Crystal	Space group	Case	Functional	N-N bond distance at the defect site [Å]
wurtzite gallium nitride	-	(Sc(Ga) + Nᵢ) complex, defect charge +1, Cs point symmetry	RPBE at r²SCAN's lattice	1.265
HfO2	Pca21	N on O's site next to N on O's site, charge +3, at a 3-fold site of O and a 4-fold site of O, C1 symmetry	HSE06 at r²SCAN's lattice	1.163
2H-aluminum nitride	-	(Sc(Al) + Nᵢ) complex, defect charge -1, Cs point symmetry	RPBE at r²SCAN's lattice	1.491